{"compound": "α-quartz SiO₂", "system": "C substitutional on Si complexed with a Ge substitutional on Si, total magnetic moment 0 μB for q = 0 and 1 μB for q = -1", "method": "DD-r²SCAN", "remark": "one charge is never the lowest (negative U)", "configuration-coordinate difference ΔQ between the q = 0 and q = -1 equilibrium geometries [amu^½ Å]": 5.90, "largest shift in atomic position between the relaxed 0 and -1 charge states [Å]": 0.70}
{"compound": "Si-I", "system": "substitutional Al impurity complexed with interstitial Ni, total magnetic moment 1 μB for q = 0 and 0 μB for q = -1", "method": "r2SCAN", "configuration-coordinate difference ΔQ between the q = 0 and q = -1 equilibrium geometries [amu^½ Å]": 3.01, "largest shift in atomic position between the relaxed 0 and -1 charge states [Å]": 0.37}
{"compound": "wurtzite AlN", "system": "B substitutional on Al complexed with interstitial H, M_tot = 1 μ_B at q = 0, M_tot = 0 μ_B at q = -1, metastable state at q = -1", "method": "HSE06", "remark": "one charge is never the lowest (negative U)", "configuration-coordinate difference ΔQ between the q = 0 and q = -1 equilibrium geometries [amu^½ Å]": 1.52, "largest shift in atomic position between the relaxed 0 and -1 charge states [Å]": 0.16}
{"compound": "sapphire (Al₂O₃)", "system": "Mn substitutional on Al, total magnetic moment 4 μB for q = 0 and 5 μB for q = -1", "method": "HISS", "configuration-coordinate difference ΔQ between the q = 0 and q = -1 equilibrium geometries [amu^½ Å]": 2.04, "largest shift in atomic position between the relaxed 0 and -1 charge states [Å]": 0.18}
{"compound": "β-Si3N4", "space_group": "P63/m", "system": "B on Si's site next to C on Si's site, net spin 1 μB at charge -2 and 0 μB at charge -3", "method": "r2SCAN", "remark": "the pair isn't bound at some charges", "configuration-coordinate difference ΔQ between the q = -2 and q = -3 equilibrium geometries [amu^½ Å]": 3.48, "largest shift in atomic position between the relaxed -2 and -3 charge states [Å]": 0.75}
{"compound": "monoclinic HfO₂", "system": "N substitutional on O complexed with a N substitutional on O, on O bonded to 3 Hf at 2.08 Å on average and O bonded to 3 Hf at 2.08 Å on average, magnetization 2 μB per cell at charge +2 and 1 μB per cell at charge +1", "method": "r2SCAN", "remark": "the spin is unsure", "configuration-coordinate difference ΔQ between the q = +2 and q = +1 equilibrium geometries [amu^½ Å]": 2.57, "largest shift in atomic position between the relaxed +2 and +1 charge states [Å]": 0.13}